Computed values

crystal	symmetry	system	lab value	method	result
KCo26Ni	P-3	-	-	r²SCAN	highest magnetic moment on any atom 1.98 μB; magnetisation μ$_{0M}$ 1.58 T; absolute DOS spin polarization at E$_F$ 61 %; energy by which FM order is favored over the best competing order 18 meV per magnetic atom
NdSmO2Br2	Pmma	-	-	r2SCANh	volume 21.9 Å³ per atom
SrGeO$_3$	Pm$\bar{3}$m, no. 221	-	SrGeO3 (triclinic, P-1): density 4.47 g/cm³ (direct density measurement)	r²SCAN	ρ 6.29 g/cc; energy relative to competing phases 84 meV atom⁻¹; cohesive energy E$_c$ 5.28 eV atom⁻¹
TiCu$_2$Cl$_6$	P$\bar{1}$, no. 2	(001) face, slab: large	-	the study of adsorption in HSE06+D4 (starting from r2SCAN+rVV10's structures)	E$_{ads}$ of CO (HSE06+D4) -0.58 eV